Calculated properties

1. Cd4Zn2S5Te (P3m1): DFT-PBE (remark: doubtful: the gap is so narrow that the bands may be inverted) average electron effective mass 0.10 mₑ
2. ScAlO3 (scandium orthoaluminate) (R3c): DFT-PBE (remark: doubtful) average electron effective mass 2.84 mₑ
3. SrC2N2Te2 (C2/c): GLLB-SC average electron effective mass 1.11 mₑ
4. Tl2MgZnH6 (thallium magnesium zinc hydride) (Fm-3m), biaxially strained by +2.4% in the (110) plane: DFT-PBEsol average electron effective mass 0.25 mₑ